Computed values

ordered Hg0.5Zn0.5Se (Pmn2_1, no. 31) by PBEsol -> bulk modulus B_0 57 GPa
InZnBr3 (P1, no. 1), neutral Zn_In (site 2 of 2), 30-atom cell, from the pure elements by MS-B86bl (remark: doubtful: it includes the strain energy of another functional's geometry) -> ΔE_f 1.36 eV
Zr4IrPt (P4/mcc, no. 124) by PET-MAD-S 1.6 (machine-learned potential) (remark: without LO-TO splitting) -> highest Γ-point phonon frequency 219 1/cm
Sr6RhSb2, (10-10)-cut slab, about 8 Å thick (on the ordered crystal's own axes), with Ca for the outermost Sr by PBEsol -> ⟨d_NN⟩ 3.133 Å, thickness d from the bottommost to the topmost atom 5.665 Å, nearest-neighbour distance from a substitution site to the rest of the slab 3.051 Å
SrInClBr2 (P2_1/m, no. 11) by HSE06 -> theoretical lowest direct bandgap 3.767 eV
BaAl2Te4 (P4/nbm), (100) surface, 16.9 Å film by BLYP+D3 -> theoretical E_gap 2.03 eV
Fr2Zn2Te3(010) (C2/m, no. 12), 11.2 Å film by r²SCAN (remark: doubtful: the cell's symmetry or starting geometry may have kept it from a lower structure) -> ionization potential (IP) 4.15 eV
L21 ScCu2Al, W_Sc, 1 in 8 by r²SCAN -> electronic density of states near the Fermi level (within about 0.4 eV) 0.307 states/eV per atom
Ni2SnTe2 (P6_3/mmc, no. 194) by r2SCAN+D3(BJ) -> atomic volume 20.4 A^3/atom
CoNi (Pnma, no. 62) by r²SCAN -> electronic density of states near the Fermi level (within about 0.2 eV) 0.672 states/eV per atom, degree of spin polarisation around E_F -61.13 %, maximum spin magnetic moment on a single atom 1.990 μ_B [measured: CoNi (Fm-3m): ordered moment 1.8 μB (for Co, neutron diffraction)]
Hf5Sn4 (P6_3/mcm, no. 193), Bi_Sn (8-fold site), 1 in 16 by HSE06 (remark: doubtful: it includes the strain energy of another functional's geometry) -> energy of substitution 0.57 eV
NiVO4 (Imma, no. 74) by PBEsol (remark: doubtful: the moment doesn't fit the electron count, so bands are partly filled on this k-mesh) -> electronic density of states near the Fermi level (within about 0.4 eV) 0.519 states/eV per atom, degree of spin polarisation around E_F 8.00 %, maximum spin magnetic moment on a single atom 0.129 μ_B
La2SnI2 (P-3m1, no. 164), two-dimensional (2D) nanosheet, 1 layer by rVV10 (remark: doubtful: the gap is so narrow that the bands may be inverted) -> hole effective mass (harmonic mean over directions) 0.543 m_0
HfTiFe2Ir2Ga2 (P-4m2, no. 115), In_Ga (site 1 of 2), 1 in 8 by r²SCAN -> lattice parameter a 4.295 Å, c lattice constant 6.094 Å, average distance from the dopant site to its 8 nearest neighbors 2.718 Å, volume change per atom 1.295 %
Y3RuIn3Ge2 (P-62m), (10-10) surface, 18.8 Å film by LDA -> vacuum work function 3.48 eV
LaRuFeSi2 (I-4m2, no. 119), Y_La, 1 in 5 by SevenNet-0 (machine-learned potential) -> energy of substitution -0.14 eV
Y3PtIn5(10-10) (P-62m, no. 189), 6.4 Å film by PBEsol -> vacuum work function 3.72 eV
Pd8Ga2Ge (Immm, no. 71), neutral Ga_Pd (next to 2 Ga, 2 Ge and 8 Pd), 33-atom cell by HSE06 -> electronic density of states near the Fermi level (within about 0.4 eV) 0.259 states/eV per atom
Ti2Nb3CN4 (P-6m2, no. 187), neutral V_N (next to 3 Nb and 3 Ti), 40-atom cell by HSE06 -> electronic density of states near the Fermi level (within about 0.4 eV) 0.272 states/eV per atom
antimony phosphide (P-1, no. 2), neutral O_i, 36-atom cell, Sb-rich by r2SCAN+D3(BJ) (remark: doubtful: it includes the strain energy of another functional's geometry) -> ΔE_f -1.74 eV
LaYSc6 (P-6m2, no. 187), neutral La_Sc (site 2 of 2), 24-atom cell, from the pure elements by PBEsol -> ΔE_f 0.10 eV
V4N5 (I4/m) by r²SCAN -> density 5.591 g/cm3, ⟨d_NN⟩ 1.959 Å, lattice parameter a 6.394 Å, c lattice constant 3.978 Å, average nearest-neighbor distance around V (CN = 6) 2.009 Å
ordered Ta0.6Nb0.4N (P-6m2, no. 187) by AM05 -> electronic density of states near the Fermi level (within about 0.4 eV) 0.122 states/eV per atom
Cs2Se2O5 (P1, no. 1) by GW (G0W0@PBE) -> theoretical largest spacing between adjacent energy levels near the Fermi level 6.383 eV, theoretical HOMO-LUMO gap 6.383 eV